DFT results

| crystal | symmetry | functional | density ρ [g cm⁻³] | decomposition energy ΔE_d (compound minus competing phases) [meV/atom] | DOS(E_F) [per eV per atom] | experimental value |
|---|---|---|---|---|---|---|
| nickel sesquioxide (Ni2O3) | R-3c, no. 167 | r²SCAN+U | 6.03 | 56 | 0.30 | Ni2O3 (phase not stated): density = 4.83 g/cm³ |